Relaxed structures from a DFT study of an adlayer of CH2CHCHCH2 on Rh(100)

They can include metastable forms and reference structures, such as a clean host or a free molecule. Learned potentials proposed many of the starting structures, and made any amorphous part.

A slab (C12H18Rh80), relaxed in rev-vdW-DF2 with the first 48 atoms held:
110
Lattice="10.7803 0 0 0 10.7803 0 0 0 27.5" pbc="T T F"
Rh 0 0 6
Rh 2.695 0 6
Rh 5.39 0 6
Rh 8.085 0 6
Rh 0 2.695 6
Rh 2.695 2.695 6
Rh 5.39 2.695 6
Rh 8.085 2.695 6
Rh 0 5.39 6
Rh 2.695 5.39 6
Rh 5.39 5.39 6
Rh 8.085 5.39 6
Rh 0 8.085 6
Rh 2.695 8.085 6
Rh 5.39 8.085 6
Rh 8.085 8.085 6
Rh 1.347 1.347 7.906
Rh 4.043 1.347 7.906
Rh 6.738 1.347 7.906
Rh 9.433 1.347 7.906
Rh 1.347 4.043 7.906
Rh 4.043 4.043 7.906
Rh 6.738 4.043 7.906
Rh 9.433 4.043 7.906
Rh 1.347 6.738 7.906
Rh 4.043 6.738 7.906
Rh 6.738 6.738 7.906
Rh 9.433 6.738 7.906
Rh 1.347 9.433 7.906
Rh 4.043 9.433 7.906
Rh 6.738 9.433 7.906
Rh 9.433 9.433 7.906
Rh 0 0 9.811
Rh 2.695 0 9.811
Rh 5.39 0 9.811
Rh 8.085 0 9.811
Rh 0 2.695 9.811
Rh 2.695 2.695 9.811
Rh 5.39 2.695 9.811
Rh 8.085 2.695 9.811
Rh 0 5.39 9.811
Rh 2.695 5.39 9.811
Rh 5.39 5.39 9.811
Rh 8.085 5.39 9.811
Rh 0 8.085 9.811
Rh 2.695 8.085 9.811
Rh 5.39 8.085 9.811
Rh 8.085 8.085 9.811
Rh 1.351 1.336 11.726
Rh 4.043 1.347 11.741
Rh 9.417 1.331 11.732
Rh 6.726 1.354 11.745
Rh 1.344 4.039 11.711
Rh 4.038 4.045 11.733
Rh 6.732 4.048 11.737
Rh 9.421 4.046 11.726
Rh 1.35 6.733 11.733
Rh 4.044 6.739 11.741
Rh 6.744 6.737 11.749
Rh 9.432 6.738 11.741
Rh 1.353 9.427 11.737
Rh 4.042 9.44 11.749
Rh 6.743 9.438 11.739
Rh 9.44 9.421 11.745
Rh 0.008 0.013 13.528
Rh 2.665 2.691 13.54
Rh 8.098 2.703 13.528
Rh 10.778 2.693 13.539
Rh 2.674 5.369 13.531
Rh 10.776 5.36 13.54
Rh 5.399 8.094 13.522
Rh 5.406 0.009 13.609
Rh 5.359 2.72 13.603
Rh 8.079 5.379 13.614
Rh 0.025 8.054 13.603
Rh 8.094 8.101 13.609
Rh 2.684 10.775 13.614
Rh 8.099 0.014 13.668
Rh 5.365 5.404 13.672
Rh 2.709 8.06 13.672
C 7.266 0.19 15.719
C 5.238 3.164 15.661
C 5.154 4.615 15.717
C 7.677 5.075 15.667
C 6.285 5.487 15.729
C 0.471 7.933 15.661
C 1.923 7.851 15.717
C 7.995 8.537 15.67
C 2.792 8.984 15.729
C 8.277 9.961 15.719
C 2.378 10.375 15.667
C 5.842 10.687 15.67
H 7.879 4.018 15.896
H 1.321 10.575 15.896
H 7.576 1.191 16.036
H 4.337 2.658 16.032
H 4.197 5.044 16.039
H 2.353 6.895 16.04
H 10.747 7.03 16.032
H 6.978 8.265 15.982
H 5.572 9.669 15.981
H 9.278 10.271 16.035
H 5.206 0.659 16.142
H 6.16 2.737 16.08
H 6.093 6.513 16.055
H 8.749 7.901 16.142
H 3.818 8.794 16.054
H 0.042 8.853 16.08
H 3.042 0.304 16.175
H 8.385 5.74 16.175

A slab (C12H18Rh80), relaxed in rev-vdW-DF2 with the first 48 atoms held:
110
Lattice="10.7803 0 0 0 10.7803 0 0 0 27.5" pbc="T T F"
Rh 0 0 6
Rh 2.695 0 6
Rh 5.39 0 6
Rh 8.085 0 6
Rh 0 2.695 6
Rh 2.695 2.695 6
Rh 5.39 2.695 6
Rh 8.085 2.695 6
Rh 0 5.39 6
Rh 2.695 5.39 6
Rh 5.39 5.39 6
Rh 8.085 5.39 6
Rh 0 8.085 6
Rh 2.695 8.085 6
Rh 5.39 8.085 6
Rh 8.085 8.085 6
Rh 1.347 1.347 7.906
Rh 4.043 1.347 7.906
Rh 6.738 1.347 7.906
Rh 9.433 1.347 7.906
Rh 1.347 4.043 7.906
Rh 4.043 4.043 7.906
Rh 6.738 4.043 7.906
Rh 9.433 4.043 7.906
Rh 1.347 6.738 7.906
Rh 4.043 6.738 7.906
Rh 6.738 6.738 7.906
Rh 9.433 6.738 7.906
Rh 1.347 9.433 7.906
Rh 4.043 9.433 7.906
Rh 6.738 9.433 7.906
Rh 9.433 9.433 7.906
Rh 0 0 9.811
Rh 2.695 0 9.811
Rh 5.39 0 9.811
Rh 8.085 0 9.811
Rh 0 2.695 9.811
Rh 2.695 2.695 9.811
Rh 5.39 2.695 9.811
Rh 8.085 2.695 9.811
Rh 0 5.39 9.811
Rh 2.695 5.39 9.811
Rh 5.39 5.39 9.811
Rh 8.085 5.39 9.811
Rh 0 8.085 9.811
Rh 2.695 8.085 9.811
Rh 5.39 8.085 9.811
Rh 8.085 8.085 9.811
Rh 4.043 1.343 11.729
Rh 6.739 1.348 11.734
Rh 1.35 1.353 11.733
Rh 9.43 1.35 11.732
Rh 1.352 4.041 11.719
Rh 6.743 4.029 11.735
Rh 9.433 4.036 11.726
Rh 4.046 4.052 11.731
Rh 1.359 6.744 11.734
Rh 6.727 6.728 11.738
Rh 9.432 6.742 11.733
Rh 1.354 9.433 11.736
Rh 6.728 9.425 11.747
Rh 4.037 6.755 11.762
Rh 4.045 9.414 11.758
Rh 9.422 9.432 11.753
Rh 5.385 0.01 13.541
Rh 10.779 0.007 13.514
Rh 2.698 2.702 13.545
Rh 5.37 2.684 13.536
Rh 0.011 5.387 13.527
Rh 2.68 5.37 13.542
Rh 8.104 5.388 13.515
Rh 2.69 0.015 13.613
Rh 8.072 0.023 13.611
Rh 0.004 2.704 13.609
Rh 5.391 5.348 13.636
Rh 0.002 8.077 13.591
Rh 8.08 8.07 13.593
Rh 8.079 2.698 13.667
Rh 2.672 8.082 13.683
Rh 5.42 8.077 13.651
C 7.694 7.792 15.645
C 8.113 0.494 15.673
C 7.935 1.94 15.73
C 10.417 2.592 15.681
C 8.997 2.897 15.723
C 5.77 5.37 15.707
C 5.366 6.749 15.715
C 6.242 7.891 15.694
C 1.77 8.007 15.729
C 0.324 8.149 15.667
C 2.701 9.093 15.736
C 2.362 10.501 15.669
H 6.819 5.14 15.93
H 8.118 6.814 15.918
H 1.321 10.761 15.905
H 9.089 0.121 16.017
H 10.697 1.579 15.998
H 8.736 3.921 16.011
H 4.329 6.937 15.996
H 10.699 9.116 15.999
H 6.952 2.299 16.055
H 0.288 3.359 16.119
H 2.142 7.033 16.069
H 10.548 7.302 16.086
H 8.229 8.613 16.137
H 5.83 8.823 16.099
H 3.712 8.87 16.08
H 7.277 10.712 16.112
H 3.078 0.398 16.154
H 5.067 4.658 16.153

A slab (C12H18Rh80), relaxed in rev-vdW-DF2 with the first 48 atoms held:
110
Lattice="10.7803 0 0 0 10.7803 0 0 0 27.5" pbc="T T F"
Rh 0 0 6
Rh 2.695 0 6
Rh 5.39 0 6
Rh 8.085 0 6
Rh 0 2.695 6
Rh 2.695 2.695 6
Rh 5.39 2.695 6
Rh 8.085 2.695 6
Rh 0 5.39 6
Rh 2.695 5.39 6
Rh 5.39 5.39 6
Rh 8.085 5.39 6
Rh 0 8.085 6
Rh 2.695 8.085 6
Rh 5.39 8.085 6
Rh 8.085 8.085 6
Rh 1.347 1.347 7.906
Rh 4.043 1.347 7.906
Rh 6.738 1.347 7.906
Rh 9.433 1.347 7.906
Rh 1.347 4.043 7.906
Rh 4.043 4.043 7.906
Rh 6.738 4.043 7.906
Rh 9.433 4.043 7.906
Rh 1.347 6.738 7.906
Rh 4.043 6.738 7.906
Rh 6.738 6.738 7.906
Rh 9.433 6.738 7.906
Rh 1.347 9.433 7.906
Rh 4.043 9.433 7.906
Rh 6.738 9.433 7.906
Rh 9.433 9.433 7.906
Rh 0 0 9.811
Rh 2.695 0 9.811
Rh 5.39 0 9.811
Rh 8.085 0 9.811
Rh 0 2.695 9.811
Rh 2.695 2.695 9.811
Rh 5.39 2.695 9.811
Rh 8.085 2.695 9.811
Rh 0 5.39 9.811
Rh 2.695 5.39 9.811
Rh 5.39 5.39 9.811
Rh 8.085 5.39 9.811
Rh 0 8.085 9.811
Rh 2.695 8.085 9.811
Rh 5.39 8.085 9.811
Rh 8.085 8.085 9.811
Rh 4.042 1.341 11.729
Rh 6.738 1.348 11.735
Rh 1.349 1.354 11.732
Rh 9.43 1.352 11.732
Rh 1.351 4.041 11.719
Rh 4.043 4.048 11.728
Rh 6.742 4.03 11.734
Rh 9.434 4.038 11.726
Rh 1.36 6.745 11.733
Rh 6.728 6.731 11.738
Rh 9.432 6.745 11.733
Rh 1.355 9.435 11.737
Rh 6.728 9.425 11.748
Rh 4.038 6.755 11.761
Rh 4.048 9.412 11.762
Rh 9.422 9.435 11.753
Rh 5.386 0.012 13.543
Rh 10.777 0.009 13.515
Rh 2.697 2.704 13.544
Rh 5.368 2.687 13.536
Rh 0.011 5.39 13.526
Rh 2.683 5.37 13.541
Rh 8.101 5.391 13.515
Rh 2.689 0.021 13.616
Rh 8.074 0.026 13.613
Rh 0.001 2.709 13.609
Rh 5.392 5.354 13.62
Rh 0.005 8.078 13.592
Rh 8.083 8.073 13.593
Rh 8.077 2.703 13.666
Rh 2.67 8.079 13.675
Rh 5.418 8.076 13.668
C 8.133 0.505 15.673
C 7.927 1.947 15.73
C 10.394 2.651 15.681
C 8.967 2.927 15.72
C 5.723 5.468 15.691
C 5.376 6.868 15.722
C 7.744 7.816 15.653
C 6.297 7.966 15.712
C 0.365 8.139 15.663
C 1.818 8.056 15.722
C 2.697 9.186 15.73
C 2.295 10.573 15.669
H 1.238 0.006 15.881
H 6.76 5.201 15.932
H 8.136 6.824 15.923
H 9.122 0.155 16.008
H 10.696 1.651 16.02
H 8.683 3.946 16.007
H 4.353 7.091 16.025
H 10.703 9.085 16.008
H 6.935 2.286 16.051
H 0.247 3.441 16.106
H 4.992 4.788 16.144
H 2.231 7.105 16.081
H 10.628 7.266 16.08
H 8.312 8.618 16.134
H 5.92 8.921 16.096
H 3.723 9.01 16.056
H 7.316 10.707 16.123
H 2.971 0.507 16.156

A slab (C12H18Rh80), relaxed in rev-vdW-DF2 with the first 48 atoms held:
110
Lattice="10.7803 0 0 0 10.7803 0 0 0 27.5" pbc="T T F"
Rh 0 0 6
Rh 2.695 0 6
Rh 5.39 0 6
Rh 8.085 0 6
Rh 0 2.695 6
Rh 2.695 2.695 6
Rh 5.39 2.695 6
Rh 8.085 2.695 6
Rh 0 5.39 6
Rh 2.695 5.39 6
Rh 5.39 5.39 6
Rh 8.085 5.39 6
Rh 0 8.085 6
Rh 2.695 8.085 6
Rh 5.39 8.085 6
Rh 8.085 8.085 6
Rh 1.347 1.347 7.906
Rh 4.043 1.347 7.906
Rh 6.738 1.347 7.906
Rh 9.433 1.347 7.906
Rh 1.347 4.043 7.906
Rh 4.043 4.043 7.906
Rh 6.738 4.043 7.906
Rh 9.433 4.043 7.906
Rh 1.347 6.738 7.906
Rh 4.043 6.738 7.906
Rh 6.738 6.738 7.906
Rh 9.433 6.738 7.906
Rh 1.347 9.433 7.906
Rh 4.043 9.433 7.906
Rh 6.738 9.433 7.906
Rh 9.433 9.433 7.906
Rh 0 0 9.811
Rh 2.695 0 9.811
Rh 5.39 0 9.811
Rh 8.085 0 9.811
Rh 0 2.695 9.811
Rh 2.695 2.695 9.811
Rh 5.39 2.695 9.811
Rh 8.085 2.695 9.811
Rh 0 5.39 9.811
Rh 2.695 5.39 9.811
Rh 5.39 5.39 9.811
Rh 8.085 5.39 9.811
Rh 0 8.085 9.811
Rh 2.695 8.085 9.811
Rh 5.39 8.085 9.811
Rh 8.085 8.085 9.811
Rh 4.049 1.345 11.738
Rh 6.756 1.342 11.736
Rh 1.347 1.353 11.732
Rh 9.452 1.361 11.738
Rh 1.352 4.045 11.735
Rh 9.439 4.047 11.741
Rh 1.335 6.734 11.722
Rh 4.039 6.735 11.73
Rh 6.732 6.74 11.738
Rh 9.423 6.732 11.741
Rh 1.342 9.438 11.712
Rh 4.05 9.436 11.73
Rh 6.729 9.435 11.746
Rh 9.419 9.447 11.732
Rh 4.056 4.04 11.762
Rh 6.734 4.045 11.752
Rh 8.093 2.713 13.524
Rh 2.685 5.403 13.524
Rh 0.002 8.094 13.542
Rh 2.669 8.101 13.53
Rh 8.096 8.087 13.532
Rh 0.021 10.762 13.536
Rh 2.692 10.765 13.536
Rh 5.408 0.009 13.601
Rh 2.688 2.68 13.604
Rh 5.414 2.65 13.611
Rh 0.009 5.404 13.608
Rh 8.061 5.412 13.621
Rh 5.358 8.073 13.596
Rh 8.141 -0.001 13.686
Rh 0.016 2.692 13.668
Rh 5.371 5.386 13.675
C 5.817 0.554 15.643
C 5.701 2.011 15.623
C 8.386 0.549 15.736
C 0.802 2.576 15.722
C 2.256 2.658 15.668
C 10.706 3.706 15.723
C 0.332 5.097 15.668
C 6.18 5.381 15.743
C 7.588 5.743 15.66
C 5.076 6.286 15.706
C 5.196 7.732 15.664
C 7.118 10.685 15.712
H 8.45 1.632 15.891
H 6.614 2.538 15.937
H 1.385 5.307 15.903
H 7.832 6.797 15.872
H 9.673 3.515 16.029
H 2.7 3.591 16.045
H 4.1 5.879 15.998
H 4.313 8.275 16.025
H 7.106 9.634 15.998
H 0.377 1.625 16.062
H 2.757 1.767 16.069
H 4.813 2.402 16.132
H 5.961 4.384 16.12
H 6.128 8.119 16.095
H 4.989 10.773 16.099
H 8.254 5.06 16.204
H 10.436 5.812 16.152
H 9.23 10.772 16.152

A slab (C16H24Rh80), relaxed in rev-vdW-DF2 with the first 48 atoms held:
120
Lattice="10.7803 0 0 0 10.7803 0 0 0 27.5" pbc="T T F"
Rh 0 0 6
Rh 2.695 0 6
Rh 5.39 0 6
Rh 8.085 0 6
Rh 0 2.695 6
Rh 2.695 2.695 6
Rh 5.39 2.695 6
Rh 8.085 2.695 6
Rh 0 5.39 6
Rh 2.695 5.39 6
Rh 5.39 5.39 6
Rh 8.085 5.39 6
Rh 0 8.085 6
Rh 2.695 8.085 6
Rh 5.39 8.085 6
Rh 8.085 8.085 6
Rh 1.347 1.347 7.906
Rh 4.043 1.347 7.906
Rh 6.738 1.347 7.906
Rh 9.433 1.347 7.906
Rh 1.347 4.043 7.906
Rh 4.043 4.043 7.906
Rh 6.738 4.043 7.906
Rh 9.433 4.043 7.906
Rh 1.347 6.738 7.906
Rh 4.043 6.738 7.906
Rh 6.738 6.738 7.906
Rh 9.433 6.738 7.906
Rh 1.347 9.433 7.906
Rh 4.043 9.433 7.906
Rh 6.738 9.433 7.906
Rh 9.433 9.433 7.906
Rh 0 0 9.811
Rh 2.695 0 9.811
Rh 5.39 0 9.811
Rh 8.085 0 9.811
Rh 0 2.695 9.811
Rh 2.695 2.695 9.811
Rh 5.39 2.695 9.811
Rh 8.085 2.695 9.811
Rh 0 5.39 9.811
Rh 2.695 5.39 9.811
Rh 5.39 5.39 9.811
Rh 8.085 5.39 9.811
Rh 0 8.085 9.811
Rh 2.695 8.085 9.811
Rh 5.39 8.085 9.811
Rh 8.085 8.085 9.811
Rh 1.358 1.334 11.737
Rh 4.043 1.348 11.749
Rh 9.433 1.347 11.73
Rh 6.728 1.361 11.737
Rh 1.336 4.031 11.731
Rh 4.029 4.032 11.737
Rh 6.726 4.054 11.731
Rh 9.419 4.053 11.737
Rh 1.337 6.724 11.737
Rh 4.043 6.738 11.73
Rh 9.433 6.738 11.749
Rh 6.748 6.751 11.737
Rh 1.359 9.421 11.731
Rh 4.056 9.443 11.737
Rh 6.749 9.444 11.731
Rh 9.446 9.423 11.737
Rh 8.068 2.712 13.511
Rh 2.678 5.373 13.511
Rh 5.407 8.102 13.511
Rh 0.017 10.763 13.511
Rh 5.426 0.018 13.61
Rh 2.659 2.677 13.61
Rh 5.372 2.731 13.61
Rh 8.05 5.409 13.61
Rh 10.762 5.355 13.61
Rh 0.036 8.067 13.61
Rh 8.104 8.121 13.61
Rh 2.713 10.745 13.61
Rh 8.117 0.032 13.658
Rh 10.748 2.663 13.658
Rh 5.358 5.422 13.658
Rh 2.727 8.053 13.658
C 7.343 0.266 15.71
C 0.742 2.43 15.71
C 2.165 2.715 15.665
C 5.409 3.225 15.665
C 10.514 3.438 15.71
C 5.124 4.648 15.71
C 0.019 4.861 15.665
C 7.555 5.371 15.665
C 6.132 5.656 15.71
C 1.953 7.82 15.71
C 0.529 8.105 15.665
C 8.065 8.615 15.665
C 2.961 8.827 15.71
C 8.351 10.038 15.71
C 2.675 10.251 15.665
C 5.919 10.761 15.665
H 7.647 1.27 16.022
H 0.437 1.425 16.022
H 6.417 2.949 16.004
H 9.51 3.133 16.022
H 2.441 3.722 16.004
H 7.831 4.363 16.004
H 4.12 4.952 16.022
H 1.027 5.136 16.003
H 5.828 6.66 16.022
H 2.257 6.815 16.022
H 7.057 8.339 16.003
H 3.965 8.523 16.022
H 0.254 9.113 16.003
H 5.644 9.753 16.004
H 9.355 10.342 16.022
H 1.668 10.527 16.003
H 3.444 0.089 16.134
H 5.301 0.749 16.134
H 2.784 1.946 16.134
H 4.641 2.606 16.134
H 10.031 5.48 16.134
H 8.174 6.139 16.134
H 10.691 7.337 16.134
H 8.834 7.996 16.134

A slab (C16H24Rh80), relaxed in rev-vdW-DF2 with the first 48 atoms held:
120
Lattice="10.7803 0 0 0 10.7803 0 0 0 27.5" pbc="T T F"
Rh 0 0 6
Rh 2.695 0 6
Rh 5.39 0 6
Rh 8.085 0 6
Rh 0 2.695 6
Rh 2.695 2.695 6
Rh 5.39 2.695 6
Rh 8.085 2.695 6
Rh 0 5.39 6
Rh 2.695 5.39 6
Rh 5.39 5.39 6
Rh 8.085 5.39 6
Rh 0 8.085 6
Rh 2.695 8.085 6
Rh 5.39 8.085 6
Rh 8.085 8.085 6
Rh 1.347 1.347 7.906
Rh 4.043 1.347 7.906
Rh 6.738 1.347 7.906
Rh 9.433 1.347 7.906
Rh 1.347 4.043 7.906
Rh 4.043 4.043 7.906
Rh 6.738 4.043 7.906
Rh 9.433 4.043 7.906
Rh 1.347 6.738 7.906
Rh 4.043 6.738 7.906
Rh 6.738 6.738 7.906
Rh 9.433 6.738 7.906
Rh 1.347 9.433 7.906
Rh 4.043 9.433 7.906
Rh 6.738 9.433 7.906
Rh 9.433 9.433 7.906
Rh 0 0 9.811
Rh 2.695 0 9.811
Rh 5.39 0 9.811
Rh 8.085 0 9.811
Rh 0 2.695 9.811
Rh 2.695 2.695 9.811
Rh 5.39 2.695 9.811
Rh 8.085 2.695 9.811
Rh 0 5.39 9.811
Rh 2.695 5.39 9.811
Rh 5.39 5.39 9.811
Rh 8.085 5.39 9.811
Rh 0 8.085 9.811
Rh 2.695 8.085 9.811
Rh 5.39 8.085 9.811
Rh 8.085 8.085 9.811
Rh 6.741 1.343 11.722
Rh 9.445 1.346 11.723
Rh 4.032 1.351 11.728
Rh 1.359 4.034 11.739
Rh 9.448 4.047 11.735
Rh 6.733 4.051 11.729
Rh 1.358 6.739 11.727
Rh 6.725 6.735 11.724
Rh 9.43 6.732 11.72
Rh 4.03 9.425 11.737
Rh 6.721 9.437 11.735
Rh 9.439 9.441 11.726
Rh 1.351 1.331 11.761
Rh 4.058 4.059 11.756
Rh 4.038 6.719 11.76
Rh 1.335 9.45 11.753
Rh 2.705 2.688 13.538
Rh 8.08 2.697 13.507
Rh 2.686 8.078 13.535
Rh 8.088 8.088 13.501
Rh 5.368 0.036 13.578
Rh 5.407 2.673 13.592
Rh 10.767 2.706 13.61
Rh 0.02 5.429 13.579
Rh 8.086 5.388 13.581
Rh 5.403 8.094 13.604
Rh 10.768 8.066 13.588
Rh 8.087 10.772 13.58
Rh 2.685 5.386 13.715
Rh 5.42 5.383 13.672
Rh 2.704 10.777 13.716
Rh 10.748 10.77 13.659
C 4.932 0.67 15.591
C 5.399 2.058 15.617
C 10.133 2.556 15.614
C 0.463 6.077 15.59
C 0.024 7.473 15.617
C 5.932 7.906 15.63
C 8.46 10.768 15.646
C 9.918 0.018 15.696
C 3.48 0.49 15.683
C 10.683 1.228 15.706
H 9.041 2.642 15.738
C 2.555 4.593 15.724
C 6.307 5.385 15.71
C 7.762 5.44 15.652
C 1.911 5.862 15.684
C 5.468 6.542 15.715
C 2.799 10.022 15.736
H 1.941 3.69 15.819
H 7.011 8.061 15.784
H 3.382 9.101 15.841
H 7.954 0.881 16.039
H 2.93 1.385 16.01
H 6.414 2.204 16.011
H 8.215 6.375 16.009
H 2.482 6.737 16.025
H 9.799 7.642 16.024
H 0.927 1.153 16.071
H 4.681 2.763 16.066
H 5.866 4.467 16.1
H 8.257 4.563 16.087
H 10.597 5.337 16.085
H 4.451 6.403 16.082
H 0.762 8.165 16.051
H 8.025 9.85 16.061
H 10.414 9.915 16.103
H 5.562 10.693 16.081
H 10.667 3.334 16.17
H 3.535 4.517 16.2
H 5.336 8.641 16.182
H 1.816 9.984 16.207

A slab (C16H24Rh80), relaxed in rev-vdW-DF2 with the first 48 atoms held:
120
Lattice="10.7803 0 0 0 10.7803 0 0 0 27.5" pbc="T T F"
Rh 0 0 6
Rh 2.695 0 6
Rh 5.39 0 6
Rh 8.085 0 6
Rh 0 2.695 6
Rh 2.695 2.695 6
Rh 5.39 2.695 6
Rh 8.085 2.695 6
Rh 0 5.39 6
Rh 2.695 5.39 6
Rh 5.39 5.39 6
Rh 8.085 5.39 6
Rh 0 8.085 6
Rh 2.695 8.085 6
Rh 5.39 8.085 6
Rh 8.085 8.085 6
Rh 1.347 1.347 7.906
Rh 4.043 1.347 7.906
Rh 6.738 1.347 7.906
Rh 9.433 1.347 7.906
Rh 1.347 4.043 7.906
Rh 4.043 4.043 7.906
Rh 6.738 4.043 7.906
Rh 9.433 4.043 7.906
Rh 1.347 6.738 7.906
Rh 4.043 6.738 7.906
Rh 6.738 6.738 7.906
Rh 9.433 6.738 7.906
Rh 1.347 9.433 7.906
Rh 4.043 9.433 7.906
Rh 6.738 9.433 7.906
Rh 9.433 9.433 7.906
Rh 0 0 9.811
Rh 2.695 0 9.811
Rh 5.39 0 9.811
Rh 8.085 0 9.811
Rh 0 2.695 9.811
Rh 2.695 2.695 9.811
Rh 5.39 2.695 9.811
Rh 8.085 2.695 9.811
Rh 0 5.39 9.811
Rh 2.695 5.39 9.811
Rh 5.39 5.39 9.811
Rh 8.085 5.39 9.811
Rh 0 8.085 9.811
Rh 2.695 8.085 9.811
Rh 5.39 8.085 9.811
Rh 8.085 8.085 9.811
Rh 1.328 1.339 11.746
Rh 4.043 1.348 11.738
Rh 6.743 1.342 11.727
Rh 9.446 1.369 11.74
Rh 1.345 4.035 11.728
Rh 4.05 4.036 11.737
Rh 9.432 4.034 11.744
Rh 6.74 4.056 11.722
Rh 1.347 6.738 11.738
Rh 4.062 6.729 11.747
Rh 9.427 6.732 11.727
Rh 6.725 6.759 11.74
Rh 1.341 9.426 11.737
Rh 4.045 9.425 11.728
Rh 6.739 9.424 11.744
Rh 9.431 9.446 11.722
Rh 2.697 5.388 13.515
Rh 2.693 10.778 13.515
Rh 8.051 0.01 13.557
Rh 2.704 2.696 13.599
Rh 5.407 2.695 13.576
Rh 8.053 2.69 13.601
Rh 0.012 5.38 13.589
Rh 8.12 5.4 13.557
Rh 2.687 8.086 13.599
Rh 8.118 8.08 13.6
Rh 10.764 8.085 13.576
Rh 5.378 10.77 13.589
Rh 0.004 2.718 13.662
Rh 5.379 5.388 13.661
Rh 5.386 8.108 13.662
Rh 0.011 10.778 13.661
C 9.62 0.076 15.477
H 7.628 5.176 15.528
C 6.548 5.466 15.479
H 8.54 10.564 15.527
C 7.387 2.626 15.615
C 5.971 3.004 15.612
C 8.783 8.016 15.615
C 10.198 8.394 15.612
C 1.157 2.61 15.713
C 2.55 2.968 15.671
C 0.065 3.532 15.716
C 5.604 4.41 15.667
C 0.203 4.981 15.651
C 4.23 8 15.713
C 2.838 8.359 15.671
C 5.324 8.919 15.716
C 10.565 9.801 15.667
C 5.187 10.369 15.651
H 2.79 4.01 15.921
H 1.185 5.383 15.946
H 2.599 9.401 15.922
H 4.206 10.772 15.946
H 9.784 1.033 15.972
H 0.94 1.584 16.011
H 7.553 1.612 15.992
H 6.382 6.423 15.974
H 4.446 6.973 16.01
H 8.617 7.001 15.992
H 6.009 0.131 16.138
H 3.228 2.245 16.139
H 5.273 2.317 16.103
H 9.904 3.15 16.116
H 8.047 3.345 16.124
H 10.163 5.524 16.138
H 2.159 7.637 16.139
H 0.117 7.708 16.104
H 6.264 8.536 16.116
H 8.122 8.734 16.124
H 4.662 4.648 16.168
H 0.726 10.04 16.168

A slab (C16H24Rh80), relaxed in rev-vdW-DF2 with the first 48 atoms held:
120
Lattice="10.7803 0 0 0 10.7803 0 0 0 27.5" pbc="T T F"
Rh 0 0 6
Rh 2.695 0 6
Rh 5.39 0 6
Rh 8.085 0 6
Rh 0 2.695 6
Rh 2.695 2.695 6
Rh 5.39 2.695 6
Rh 8.085 2.695 6
Rh 0 5.39 6
Rh 2.695 5.39 6
Rh 5.39 5.39 6
Rh 8.085 5.39 6
Rh 0 8.085 6
Rh 2.695 8.085 6
Rh 5.39 8.085 6
Rh 8.085 8.085 6
Rh 1.347 1.347 7.906
Rh 4.043 1.347 7.906
Rh 6.738 1.347 7.906
Rh 9.433 1.347 7.906
Rh 1.347 4.043 7.906
Rh 4.043 4.043 7.906
Rh 6.738 4.043 7.906
Rh 9.433 4.043 7.906
Rh 1.347 6.738 7.906
Rh 4.043 6.738 7.906
Rh 6.738 6.738 7.906
Rh 9.433 6.738 7.906
Rh 1.347 9.433 7.906
Rh 4.043 9.433 7.906
Rh 6.738 9.433 7.906
Rh 9.433 9.433 7.906
Rh 0 0 9.811
Rh 2.695 0 9.811
Rh 5.39 0 9.811
Rh 8.085 0 9.811
Rh 0 2.695 9.811
Rh 2.695 2.695 9.811
Rh 5.39 2.695 9.811
Rh 8.085 2.695 9.811
Rh 0 5.39 9.811
Rh 2.695 5.39 9.811
Rh 5.39 5.39 9.811
Rh 8.085 5.39 9.811
Rh 0 8.085 9.811
Rh 2.695 8.085 9.811
Rh 5.39 8.085 9.811
Rh 8.085 8.085 9.811
Rh 4.053 1.339 11.744
Rh 6.753 1.343 11.725
Rh 1.36 1.355 11.737
Rh 9.456 1.363 11.72
Rh 1.353 4.048 11.73
Rh 6.729 4.04 11.737
Rh 9.434 4.046 11.725
Rh 1.336 6.745 11.747
Rh 6.729 6.74 11.732
Rh 9.425 6.731 11.739
Rh 1.347 9.437 11.731
Rh 6.73 9.434 11.741
Rh 9.423 9.44 11.728
Rh 4.053 4.046 11.756
Rh 4.027 6.757 11.751
Rh 4.045 9.43 11.75
Rh 0.008 0.006 13.503
Rh 8.095 2.708 13.506
Rh 2.683 5.392 13.522
Rh 8.093 8.08 13.521
Rh 5.431 0.013 13.6
Rh 2.694 2.706 13.602
Rh 5.416 2.654 13.605
Rh 8.051 5.374 13.607
Rh 10.766 5.385 13.593
Rh 5.411 8.084 13.604
Rh 10.751 8.099 13.601
Rh 2.691 10.776 13.597
Rh 0.01 2.704 13.666
Rh 5.37 5.372 13.658
Rh 2.681 8.1 13.671
Rh 8.137 10.778 13.682
C 5.916 0.552 15.632
C 5.712 2.002 15.61
C 5.899 7.819 15.63
C 2.442 10.389 15.646
C 8.461 0.728 15.674
C 0.864 2.619 15.718
C 2.287 2.91 15.66
C 10.619 3.607 15.709
C 0.092 5.03 15.66
C 6.059 5.298 15.713
C 7.519 5.274 15.651
C 5.304 6.509 15.708
C 1.521 8.026 15.712
C 0.122 8.386 15.671
C 2.609 8.949 15.715
C 7.254 10.765 15.72
H 8.425 1.819 15.769
H 6.987 7.839 15.793
H 2.581 3.934 15.937
H 10.66 9.426 15.923
H 1.442 10.744 15.923
H 6.576 2.587 15.955
H 1.103 5.313 15.978
H 4.258 6.441 16.021
H 1.762 7.011 16.027
H 9.362 0.288 16.111
H 0.575 1.629 16.076
H 4.794 2.326 16.11
H 9.633 3.292 16.053
H 5.547 4.419 16.109
H 7.949 4.35 16.057
H 10.101 5.649 16.126
H 8.019 6.159 16.075
H 10.211 7.68 16.143
H 3.546 8.577 16.13
H 7.317 9.742 16.089
H 5.142 10.735 16.13
H 3.223 0.182 16.158
H 2.91 2.165 16.16
H 5.394 8.623 16.176
